Simulation summary

formula & symmetry & theory & E_f [eV per atom] \\
\hline
LaGeI & P-3m1 & GGA-PBE & -1.1 \\
Ti9Rh7 & Pm-3m & GGA-PBE & -0.7 \\